DFT results

In3Ga2P2Bi3 [C2] was studied in r2SCAN+D3(BJ)+SOC, where its mean atomic volume equals 29.9 Å3/atom.

HfRuI6 [P-31m] was studied in r2SCAN+D3(BJ), where its formation enthalpy equals -0.97 eV atom⁻¹.